Compound & Case & Functional & Remark & Result \\
\hline
clean Nb(110) single-crystal surface & ordered monolayer of the phosphonic acid C4H11O3P (R-PO(OH)2 → RPO3H* + ½ H2, R = butyl), 5.21 molecules per nm², 2 per cell & optB88-vdW on rev-vdW-DF2 geometries & not checked against measurements & reaction energy per molecule (from the uncoated surface and the gas, negative if favourable) -3.46 eV \\
clean Ir(111) single-crystal surface & ordered monolayer of the amine C8H19N (R-NH2 → RNH2*, R = octyl), 4.49 molecules per nm², 2 per cell & r²SCAN+rVV10 on rev-vdW-DF2 geometries & not checked against measurements; a thicker slab probably binds a little more strongly & reaction energy per molecule (from the uncoated surface and the gas, negative if favourable) -1.75 eV \\
clean Co(0001) single-crystal surface & ordered monolayer of the phosphonic acid C10H6F17O3P (R-PO(OH)2 → RPO3H* + ½ H2, R = 1H,1H,2H,2H-perfluorodecyl), 3.17 molecules per nm², 1 per cell & rev-vdW-DF2 & not checked against measurements & reaction energy per molecule (from the uncoated surface and the gas, negative if favourable) -2.25 eV; reaction energy per area (from the uncoated surface and the gas, negative if favourable) -7.1 eV/nm²; work function of the uncoated surface 5.23 eV \\
bare RuO2(110) & ordered monolayer of the thiol C18H38S (R-SH → RS* + H*, R = octadecyl, H* on a surface anion), 2.55 molecules per nm², 1 per cell & r²SCAN+rVV10 on rev-vdW-DF2 geometries & not checked against measurements; r2SCAN+rVV10's magnetism here may be an artefact; without spin, though the layer may be magnetic & reaction energy per molecule (from the uncoated surface and the gas, negative if favourable) -3.93 eV \\
bare Cu(110) & ordered monolayer of the thiol C10H5F17S (R-SH → RS* + ½ H2, R = 1H,1H,2H,2H-perfluorodecyl), 3.19 molecules per nm², 2 per cell & rev-vdW-DF2 & not checked against measurements; without the metal adatoms that real thiolates bind; a thicker slab binds a little more weakly & reaction energy per molecule (from the uncoated surface and the gas, negative if favourable) -2.13 eV; reaction energy per area (from the uncoated surface and the gas, negative if favourable) -6.8 eV/nm² \\
clean Au(111) single-crystal surface & ordered monolayer of the phosphonic acid C2H7O3P (R-PO(OH)2 → RPO3H* + ½ H2, R = ethyl), 4.58 molecules per nm², 1 per cell & r²SCAN+rVV10 on rev-vdW-DF2 geometries & not checked against measurements; without the herringbone reconstruction & reaction energy per molecule (from the uncoated surface and the gas, negative if favourable) -0.69 eV; work function of the uncoated surface 5.25 eV \\
bare rutile GeO$_{2}$(110) & ordered monolayer of the sulfonic acid C18H38O3S (R-SO3H → RSO3* + H*, R = octadecyl, H* on a surface anion), 2.8 molecules per nm², 1 per cell & BEEF-vdW on rev-vdW-DF2 geometries & not checked against measurements; sensitive to the slab's thickness & reaction energy per molecule (from the uncoated surface and the gas, negative if favourable) -3.00 eV \\
unmodified HfO$_{2}$(001) in the monoclinic phase & ordered monolayer of the thiol C7H8S (R-SH → RS* + H*, R = benzyl, H* on a surface anion), 3.79 molecules per nm², 2 per cell & r²SCAN+rVV10 on rev-vdW-DF2 geometries & not checked against measurements; the surface may rebuild to a lower form & reaction energy per molecule (from the uncoated surface and the gas, negative if favourable) -2.14 eV \\
pristine (10-10) face of AlN & ordered monolayer of C6H6O (R-OH → RO* + H*, R = phenyl, H* on a surface anion), 3.24 molecules per nm², 1 per cell & optB88-vdW on rev-vdW-DF2 geometries & not checked against measurements & reaction energy per molecule (from the uncoated surface and the gas, negative if favourable) -4.10 eV \\
unmodified WO$_{3}$(001) in the monoclinic phase & ordered monolayer of the phosphonic acid C11H26NO3P (R-PO(OH)2 → RPO3H* + H*, R = 11-aminoundecyl, H* on a surface anion), 1.84 molecules per nm², 1 per cell & optB88-vdW on rev-vdW-DF2 geometries & not checked against measurements; protons moved, so the layer isn't quite the equation's product & reaction energy per molecule (from the uncoated surface and the gas, negative if favourable) -3.31 eV \\
bare MgO(100) & ordered monolayer of the amine C10H6F17N (R-NH2 → RNH2*, R = 1H,1H,2H,2H-perfluorodecyl), 3.25 molecules per nm², 2 per cell & optB88-vdW on rev-vdW-DF2 geometries & not checked against measurements & reaction energy per molecule (from the uncoated surface and the gas, negative if favourable) -1.80 eV \\
bare Ta(110) & ordered monolayer of the phosphonic acid C8H19O3P (R-PO(OH)2 → RPO3* + H2, R = octyl), 5.21 molecules per nm², 2 per cell & BEEF-vdW on rev-vdW-DF2 geometries & not checked against measurements & reaction energy per molecule (from the uncoated surface and the gas, negative if favourable) -3.51 eV; work function of the uncoated surface 5.01 eV \\
pristine (100) face of TiN & ordered monolayer of the thiol C6HF5S (R-SH → RS* + ½ H2, R = pentafluorophenyl), 3.2 molecules per nm², 2 per cell & BEEF-vdW on rev-vdW-DF2 geometries & not checked against measurements & reaction energy per molecule (from the uncoated surface and the gas, negative if favourable) -1.41 eV; work function of the uncoated surface 3.14 eV \\
bare Ag(111) & ordered monolayer of the alcohol C8H18O (R-OH → RO* + ½ H2, R = octyl), 3.97 molecules per nm², 2 per cell & r²SCAN+rVV10 on rev-vdW-DF2 geometries & not checked against measurements & reaction energy per molecule (from the uncoated surface and the gas, negative if favourable) -0.50 eV; work function of the uncoated surface 4.53 eV \\
Ge(111), with one H on each top Ge atom & ordered monolayer of the alkene C12H7F17 (Ge-H* + R-CH=CH2 → Ge-CH2CH2R*, R = 1H,1H,2H,2H-perfluorodecyl), 2.89 molecules per nm², 2 per cell & r²SCAN+rVV10 on rev-vdW-DF2 geometries & not checked against measurements & reaction energy per molecule (from the uncoated surface and the gas, negative if favourable) -2.24 eV \\
bare ZrN(100) & ordered monolayer of the thiol C6H6S (R-SH → RS* + ½ H2, R = phenyl), 3.82 molecules per nm², 2 per cell & optB88-vdW on rev-vdW-DF2 geometries & not checked against measurements & reaction energy per molecule (from the uncoated surface and the gas, negative if favourable) -2.45 eV \\
clean Pt(111) single-crystal surface & ordered monolayer of the sulfonic acid C18H38O3S (R-SO3H → RSO3* + ½ H2, R = octadecyl), 5 molecules per nm², 1 per cell & BEEF-vdW on rev-vdW-DF2 geometries & not checked against measurements; includes a rearrangement of the surface & reaction energy per molecule (from the uncoated surface and the gas, negative if favourable) -0.86 eV \\
unpassivated (010) face of β-Ga$_{2}$O$_{3}$ & ordered monolayer of the alcohol C12H26O (R-OH → RO* + H*, R = dodecyl, H* on a surface anion), 4.37 molecules per nm², 3 per cell & r²SCAN+rVV10 on rev-vdW-DF2 geometries & not checked against measurements; the uncoated surface has a lower, rebuilt form & reaction energy per molecule (from the uncoated surface and the gas, negative if favourable) -2.90 eV \\
bare monoclinic ZrO2(001) & ordered monolayer of the alcohol C8H18O (R-OH → RO* + H*, R = octyl, H* on a surface anion), 3.73 molecules per nm², 1 per cell & BEEF-vdW on rev-vdW-DF2 geometries & not checked against measurements; the surface may rebuild to a lower form & reaction energy per molecule (from the uncoated surface and the gas, negative if favourable) -1.84 eV \\
clean Rh(111) single-crystal surface & ordered monolayer of the phosphonic acid C12H27O3P (R-PO(OH)2 → RPO3* + H2, R = dodecyl), 4.02 molecules per nm², 1 per cell & BEEF-vdW on rev-vdW-DF2 geometries & not checked against measurements & reaction energy per molecule (from the uncoated surface and the gas, negative if favourable) -1.11 eV; work function of the uncoated surface 5.36 eV \\
clean Re(0001) single-crystal surface & ordered monolayer of the phosphonic acid C4H11O3P (R-PO(OH)2 → RPO3H* + ½ H2, R = butyl), 4.36 molecules per nm², 2 per cell & optB88-vdW on rev-vdW-DF2 geometries & not checked against measurements & reaction energy per molecule (from the uncoated surface and the gas, negative if favourable) -2.70 eV \\
bare Pd(111) & ordered monolayer of the amine C18H39N (R-NH2 → RNH2*, R = octadecyl), 5.09 molecules per nm², 1 per cell & BEEF-vdW on rev-vdW-DF2 geometries & not checked against measurements; r2SCAN+rVV10's magnetism here may be an artefact & reaction energy per molecule (from the uncoated surface and the gas, negative if favourable) -1.26 eV; work function of the uncoated surface 5.48 eV \\
bare WC(0001), ending in W & ordered monolayer of the carboxylic acid C13H26O2 (R-COOH → RCOO* + ½ H2, R = dodecyl), 3.9 molecules per nm², 2 per cell & optB88-vdW on rev-vdW-DF2 geometries & not checked against measurements; a carboxylate has bent over, and binds through its carbon too & reaction energy per molecule (from the uncoated surface and the gas, negative if favourable) -3.30 eV \\
bare rutile SnO$_{2}$(110) & ordered monolayer of the carboxylic acid C12H24O3 (R-COOH → RCOO* + H*, R = 11-hydroxyundecyl, H* on a surface anion), 3.11 molecules per nm², 2 per cell & optB88-vdW on rev-vdW-DF2 geometries & not checked against measurements; sensitive to the slab's thickness & reaction energy per molecule (from the uncoated surface and the gas, negative if favourable) -3.71 eV \\
bare W(110) & ordered monolayer of the carboxylic acid C12H25NO2 (R-COOH → RCOO* + ½ H2, R = 11-aminoundecyl), 3.54 molecules per nm², 1 per cell & BEEF-vdW on rev-vdW-DF2 geometries & not checked against measurements; a carboxylate has bent over, and binds through its carbon too & reaction energy per molecule (from the uncoated surface and the gas, negative if favourable) -2.47 eV \\
clean Ni(111) single-crystal surface & ordered monolayer of the thiol C11H25NS (R-SH → RS* + ½ H2, R = 11-aminoundecyl), 3.85 molecules per nm², 1 per cell & optB88-vdW on rev-vdW-DF2 geometries & not checked against measurements & reaction energy per molecule (from the uncoated surface and the gas, negative if favourable) -2.91 eV \\
pristine (110) face of RuAl & ordered monolayer of the carboxylic acid C12H24O2 (R-COOH → RCOO* + ½ H2, R = undecyl), 3.99 molecules per nm², 1 per cell & optB88-vdW on rev-vdW-DF2 geometries & not checked against measurements; r2SCAN+rVV10's magnetism here may be an artefact & reaction energy per molecule (from the uncoated surface and the gas, negative if favourable) -2.59 eV \\
bare CoSi2(111), ending in a Si-Co-Si trilayer & ordered monolayer of the phosphonic acid C12H27O3P (R-PO(OH)2 → RPO3H* + ½ H2, R = dodecyl), 3.28 molecules per nm², 2 per cell & BEEF-vdW on rev-vdW-DF2 geometries & not checked against measurements & reaction energy per molecule (from the uncoated surface and the gas, negative if favourable) -2.45 eV; work function of the uncoated surface 5.37 eV \\
bare tetragonal SrTiO3(001), SrO-ended & ordered monolayer of the phosphonic acid C6H7O3P (R-PO(OH)2 → RPO3H* + H*, R = phenyl, H* on a surface anion), 4.95 molecules per nm², 3 per cell & r²SCAN+rVV10 on rev-vdW-DF2 geometries & not checked against measurements & reaction energy per molecule (from the uncoated surface and the gas, negative if favourable) -3.21 eV \\
pristine (110) face of NiAl & ordered monolayer of the carboxylic acid C7HF5O2 (R-COOH → RCOO* + ½ H2, R = pentafluorophenyl), 2.89 molecules per nm², 1 per cell & optB88-vdW on rev-vdW-DF2 geometries & not checked against measurements & reaction energy per molecule (from the uncoated surface and the gas, negative if favourable) -2.12 eV \\
wurtzite ZnO, clean (10-10) surface & ordered monolayer of the thiol C11H24S (R-SH → RS* + H*, R = undecyl, H* on a surface anion), 2.98 molecules per nm², 1 per cell & rev-vdW-DF2 & not checked against measurements & reaction energy per molecule (from the uncoated surface and the gas, negative if favourable) -2.73 eV; reaction energy per area (from the uncoated surface and the gas, negative if favourable) -8.2 eV/nm² \\
bare rutile TiO$_{2}$(110) & ordered monolayer of the phosphonic acid C4H11O3P (R-PO(OH)2 → RPO3H* + H*, R = butyl, H* on a surface anion), 3.49 molecules per nm², 2 per cell & rev-vdW-DF2 & not checked against measurements; sensitive to the slab's thickness; protons moved, so the layer isn't quite the equation's product & reaction energy per molecule (from the uncoated surface and the gas, negative if favourable) -2.59 eV; reaction energy per area (from the uncoated surface and the gas, negative if favourable) -9.0 eV/nm² \\